Calculated properties

Crystal	System	Functional	Remark	0 K bond dissociation energy [eV]
the gas-phase dissociation SiI3 → SiI2 + I	-	CCSD(T)//ωB97X-D3(BJ)	not checked against measurements	1.46
gas-phase LaCl2(SH) fragmentation yielding LaCl2 and SH	-	CCSD(T)//ωB97X-D3(BJ)	not checked against measurements	3.97
gas-phase dissociation SnMe(NMe2) → SnMe + NMe2	-	ωB97M-V//ωB97X-D3(BJ)	not checked against measurements	2.67
gas-phase dissociation Ge(NMe2)2 → Ge(NMe2) + NMe2	-	PBE0-D3(BJ)//ωB97X-D3(BJ)	not checked against measurements	2.77
GeH3–GeH3 bond cleavage in gas-phase Ge2H6	-	PBE0-D3(BJ)//ωB97X-D3(BJ)	not checked against measurements	2.93
the gas-phase dissociation PH(OH) → P(OH) + H	-	B2GP-PLYP-D3(BJ)//ωB97X-D3(BJ)	not checked against measurements	3.03
splitting of a free BCl2(NSi2H6) molecule into neutral BCl(NSi2H6) and Cl fragments	-	ωB97M-V//ωB97X-D3(BJ)	not checked against measurements	5.23
the gas-phase dissociation InH2(OH2) → InH2 + H2O	-	PBE0-D3(BJ)//ωB97X-D3(BJ)	not checked against measurements	0.34
gas-phase dissociation Mo(cod)(CO)2 → Mo(cod)(CO) + CO	cod: 1,5-cyclooctadiene	PBE0-D3(BJ)//ωB97X-D3(BJ)	not checked against measurements	2.08
splitting of a free MoO2I2 molecule into neutral MoO2I and I fragments	-	r²SCAN-D4//ωB97X-D3(BJ)	not checked against measurements	3.04
the gas-phase dissociation InMe2(NSi2H6) → InMe2 + NSi2H6	-	CCSD(T)//ωB97X-D3(BJ)	not checked against measurements	3.83
gas-phase dissociation SiMe2F2 → SiMe2F + F	-	PBE0-D3(BJ)//ωB97X-D3(BJ)	not checked against measurements	6.75
splitting of a free InHBr2 molecule into neutral InHBr and Br fragments	-	ωB97M-V//ωB97X-D3(BJ)	not checked against measurements	3.36
the gas-phase dissociation Mo(CO)2(NO) → Mo(CO)(NO) + CO	-	CCSD(T)//ωB97X-D3(BJ)	not checked against measurements; some of this molecule's thresholds have a large triples correction; spin-contaminated; a ground state's spin is unsure	1.54
Sb + F dissociation channel of the isolated SbF molecule	-	CCSD(T)//ωB97X-D3(BJ)	not checked against measurements	4.08
gas-phase dissociation BMe2(OH2) → BMe2 + H2O	-	ωB97M-V//ωB97X-D3(BJ)	not checked against measurements	0.19